| compound | space group | case | functional | E_form [eV per atom] |
|---|---|---|---|---|
| ordered Ba0.5Ca0.5Pt2BiSb | No. 11 | 2 + 2 superlattice | PET-MAD-S 1.6 (machine-learned potential) | -0.76 |